DFT results

## amorphous InGaZnO4, O atom (bonded to 2 In, 1 Ga and 1 Zn at 1.90 to 2.25 Å), defect-free, quenched sample 2
DFT-r2SCAN results
remark: such values missed their lab check; a learned potential made the glass
¹⁷O quadrupolar coupling constant C_Q: -3.85 MHz
η (EFG): 0.43